CaMgNbN3 (C2); MS1; E_form -1.08 eV atom⁻¹
tetragonal Ag6SnSO8 (No. 141); MACE-MPA-0 (machine-learned potential); E_form -0.81 eV atom⁻¹
orthorhombic Zr2TiPd3GeSi2 (No. 44); SevenNet-l3i5 (machine-learned potential); E_form -0.71 eV atom⁻¹
tetragonal CaIrP (No. 109); HSE06 (remark: doubtful: it includes the strain energy of another functional's geometry); E_form -1.01 eV atom⁻¹